Calculated properties

crystal	space group	functional	electron work function [eV]
Hf₂ReAl(331) surface	Fm3̄m, no. 225	r2SCAN+rVV10	4.24